[optB88-vdW] orthorhombic PtSi (Pnma), In substituting for Si, 25% In: DOS within ~0.4 eV of E_F = 0.228 states/eV per atom
[DFT (LDA)] ZrTiCN (P4/mmm, No. 123), (110) facet, t_film = 6.7 Å (remark: doubtful: it includes the strain energy of another functional's geometry): surface energy = 1.68 J/m2
[PBE+D3(BJ)] wurtzite gallium monoarsenide (P6_3mc, No. 186), (11-20) facet, t_film = 4.1 Å (remark: doubtful: it includes the strain energy of another functional's geometry): surface energy = 0.65 J/m2; vs experiment: GaAs (F-43m): surface energy 0.87 J/m² ((110) face, fracture energy, fracture experiments)
[DFT (r2SCAN)] CaRh2 (Fd-3m), neutral Rh vacancy, 24-atom cell, Ca-rich: ΔE_f = 0.79 eV